Calculated properties

formula, symmetry, method, enthalpy of formation [eV/atom]
CaFe2Nb2O9, "Cmc2_1, no. 36", PBE+U, -2.62
CaCoCr3O8, "R-3m, no. 166", PBE+U, -2.12